Computed values

- Li12As2BiP (Imm2), -2.4% uniaxial strain along [010]: DFT-PBEsol ΔE vs. the undeformed cell 2.880 meV/atom, stress along the uniaxial loading direction (positive for tension) -2.334 GPa
- stannite Cu2HgSnSe4 (I-42m), +1% biaxial strain in the (001) plane: DFT-PBEsol ΔE vs. the undeformed cell 0.826 meV/atom, mean biaxial stress (tension positive) 0.576 GPa
- CSi7 (P-4m2), -1.5% uniaxial strain along [110]: MEAM (force field) ΔE vs. the undeformed cell 1.609 meV/atom, stress along the uniaxial loading direction (positive for tension) -1.955 GPa
- HgIInTe (No. 156), +1.6% (0001) biaxial strain: MACE-MPA-0+D3(BJ) (machine-learned potential) ΔE vs. the undeformed cell 2.462 meV/atom, mean biaxial stress (tension positive) 0.670 GPa
- Rh$_{2}$ScTe$_{2}$Yb (No. 115), -0.5% (001) biaxial strain: DFT-r2SCAN ΔE vs. the undeformed cell 0.689 meV/atom, mean biaxial stress (tension positive) -0.948 GPa
- AsCu$_{3}$Se$_{4}$ (No. 215), uniaxial strain ∥ [001]: -3%: PET-OMat-S (machine-learned potential) ΔE vs. the undeformed cell 2.035 meV/atom, stress along the uniaxial loading direction (positive for tension) -0.965 GPa
- RbMgCuTe2 (I-4m2), +3% uniaxial strain along [110]: OFR2 ΔE vs. the undeformed cell 1.975 meV/atom, stress along the uniaxial loading direction (positive for tension) 0.715 GPa
- bismuth nickel oxide (BiNiO$_{3}$) (No. 161), uniaxial strain ∥ [0001]: +2%, transverse dimensions constant: PET-OMAD-S (machine-learned potential) ΔE vs. the undeformed cell 2.271 meV/atom, stress along the uniaxial loading direction (positive for tension) 3.398 GPa
- strontium metatantalate (SrTa$_{2}$O$_{6}$) (No. 162), +1.2% (10$\bar{1}$0) biaxial strain: DFT-PBEsol ΔE vs. the undeformed cell 1.707 meV/atom, mean biaxial stress (tension positive) 1.821 GPa
- gamma-Ba$_{4}$O$_{9}$Ta$_{2}$ (No. 176), uniaxial strain ∥ [1$\bar{1}$00]: -2.4%: DFT-PBEsol ΔE vs. the undeformed cell 3.065 meV/atom, stress along the uniaxial loading direction (positive for tension) -2.357 GPa
- W3Pd2 (I4/mmm), +2% biaxial strain in the (110) plane: DFT-PBEsol (remark: doubtful) ΔE vs. the undeformed cell 5.245 meV/atom
- manganese(II) selenate (MnSeO$_{4}$) (No. 63), -2.25% (001) biaxial strain: CHGNet 0.3.0 (machine-learned potential) ΔE vs. the undeformed cell 3.218 meV/atom, mean biaxial stress (tension positive) -1.752 GPa
- La$_{4}$O$_{3}$ (No. 139), +0.5% (001) biaxial strain: SevenNet-0 (machine-learned potential) ΔE vs. the undeformed cell 0.546 meV/atom, mean biaxial stress (tension positive) 0.861 GPa
- C$_{6}$F$_{8}$O$_{4}$ (No. 2), uniaxial strain ∥ [100]: -1.5%: rVV10 ΔE vs. the undeformed cell 0.178 meV/atom, stress along the uniaxial loading direction (positive for tension) -0.329 GPa
- Ba2CuInO3S (P4/nmm), +4.5% shear strain between [110] and [001]: optB88-vdW (remark: doubtful: the cells may differ in a second way, such as a distortion that only some of them made, so their differences needn't come from the stated change) ΔE vs. the undeformed cell 4.814 meV/atom
- stannite Cu2ZnGeSe4 (I-42m), +2% biaxial strain in the (100) plane: DFT-r2SCAN ΔE vs. the undeformed cell 4.280 meV/atom, mean biaxial stress (tension positive) 1.542 GPa